Formula	Symmetry	Case	Functional	Remark	Cleavage energy Ecl [J m⁻²]
CdP2SnS6	R-3	sheet, 2 layers	r²SCAN	doubtful: it includes the strain energy of another functional's geometry	0.04
monoclinic As2Se3	C2/m	two-dimensional crystal, 1 layer	PBE+D3(BJ)	-	0.50
Sb2Se2Te	R3m	sheet, 3 layers	PBE+D3(BJ)	-	0.52
rhombohedral GaTlSeTe	R3m	two-dimensional crystal, 2 layers	PBE+D3	doubtful: it includes the strain energy of another functional's geometry	0.31